Simulation summary

NpSbTe4 (C2/m, No. 12); r²SCAN+rVV10; theoretical single-layer band gap 0.00 eV
NpNa3I7 (Cm, No. 8); r²SCAN+rVV10; theoretical single-layer band gap 1.17 eV; theoretical lowest spin-allowed direct gap of the isolated layer 1.20 eV; theoretical SOC-included band gap Eg of the monolayer 1.04 eV
Ti3PoCl7 (P3m1, No. 156); DFT-HSE06; theoretical single-layer band gap 2.23 eV